compound, symmetry, theory, remark, maximum zone-center phonon frequency (no LO-TO splitting) [cm-1]
PdMoHf2, "P4/mmm, tetragonal", HSE06, without LO-TO splitting, 211